DFT results

Calculations on a surface O atom (bonded to 2 Hf, and to Zn of the adsorbate; 0.7 Å below the adsorbate-free surface's top heavy atom) beside the adsorbed product of the step O-ZnEt* + H2O → O-Zn(OH)* + C2H6 (earlier: ZnEt2 binds at O-H and loses Et as C2H6) on hydroxylated m-HfO2(-111) with terminal and bridging OH coverages of 2.3 and 2.3 nm⁻² (surface concentration Γ = 0.76 nm⁻²) with r²SCAN on r²SCAN+rVV10 geometries (remark: the product may have lower forms) yield a ground-state QTAIM charge of O of -1.26 e and a Bader charge of O with the core hole (hole charge included) of -0.76 e.

With r²SCAN on r²SCAN+rVV10 geometries, we obtain for an O atom (bonded to C and Zr; one of 4 alike) of intact adsorbed Zr(OMe)4 on hydroxylated α-Al2O3(0001), with 15.3 bridging OH per nm² (coverage 0.73 per nm²) a ground-state QTAIM charge of O of -1.21 e, a Bader charge of O with the core hole (hole charge included) of -0.71 e, an extra electrons in the adsorbate's Bader volumes with the core hole relative to the ground state (overestimate of charge transfer) of 0.15 and a full span of initial-state O 1s XPS shifts within the set of like atoms (highest − lowest) of 0.16 eV.